At the GGA-PBEsol level, VTaAl6 (P4/mmm) shows a calculated VBM–CBM gap of 0.00 eV. According to HSE06, monoclinic PbCd5Se6 (C2/m) has a V/N of 24.0 Å³/atom. At the BLYP level, cubic calcium hexafluoroplumbate(IV) (Fm-3m) (at p = 2 GPa) shows a static relative permittivity of 5.6. According to HSE06+D3(BJ), triclinic AgGaP2Se5S (P1) has a calculated VBM–CBM gap of 1.48 eV. According to r²SCAN, Y3Sc2GaN6 (P4/mmm) has a V/N of 12.9 Å³/atom. At the LDA level, trigonal TaNbSi2C4 (P3m1) (-3% equibiaxial strain in (10-10)) shows a total energy per atom referenced to zero strain of 30.85 meV/atom and an average of the two in-plane principal stresses (tension taken as positive) of -14.33 GPa. At the r²SCAN level, rhombohedral Sc2GaAl2N5 (R-3m) shows a formation enthalpy of -1.42 eV atom⁻¹. At the HSE06 level, monoclinic Ca2N2S (C2/c) (uniaxially strained by -0.8% along [010]) (remark: doubtful) shows a calculated smallest direct gap of 0.530 eV. At the vdW-DF-cx level, AuCu (Pm-3m) (remark: doubtful) shows an average Fermi velocity of 11.10 10⁵ m/s. According to GGA-PBEsol, tetragonal CuIn2PSe2 (I-4m2) (remark: without LO-TO splitting) has an ω_max(Γ) of 312 cm⁻¹. At the r²SCAN level, MgHfO3 (Cmcm) shows a calculated VBM–CBM gap of 4.00 eV. According to mBEEF, tetragonal YFe2GeSi (I4mm) (-0.75% equibiaxial strain in (001)) (remark: doubtful: it relaxed to a cell whose proportions differ from the given one's by over 8%) has a calculated VBM–CBM gap of 0.00 eV.